{"formula": "gas-phase reaction Al(iPr-amd)Cl2 → Al(CH3)Cl2 + CH3CH(CH3)NC(CH3)NCHCH3", "case": "iPr-amd: N,N'-diisopropylacetamidinate", "xc": "ωB97M-V//PBE0-D3(BJ)", "remark": "not checked against measurements", "ΔH_298K of reaction [kJ/mol]": 286.1}
{"formula": "the gas-phase reaction Zr(NMe2)4 + H2O → Zr(NMe2)3(OH) + HNMe2", "xc": "r2SCAN-D4//PBE0-D3(BJ)", "remark": "not checked against measurements", "ΔH_298K for the reaction [kJ/mol]": -61.2}
{"formula": "gas-phase reaction CH3NNH → CH3NN + H", "xc": "r2SCAN-D4//PBE0-D3(BJ)", "remark": "not checked against measurements", "ΔH_298K of reaction [kJ/mol]": 255.7}
{"formula": "gas-phase reaction IrF5 → IrF4 + F", "xc": "ωB97M(2)//PBE0-D3(BJ)", "remark": "not checked against measurements", "ΔH_298K of reaction [kJ/mol]": 180.8}